According to DFT-PBE, PtNi2Cu4 (R3m) (-1% uniaxial strain along [0001]) has a mean strain normal to the load axis of 0.248 %. According to DFT-PBEsol, ε-TiH₂ (I4/mmm, tetragonal) has a N(E) within ~0.2 eV of E_F of 0.376 states/eV per atom, an avg. Fermi velocity v_F of 2.479 10⁵ m/s, a Hill shear modulus of 26.75 GPa, an isotropic Young's modulus in the Voigt–Reuss–Hill (VRH) scheme of 75.77 GPa, an elastic stiffness c11 of 237.1 GPa and an elastic stiffness c12 of 109.7 GPa.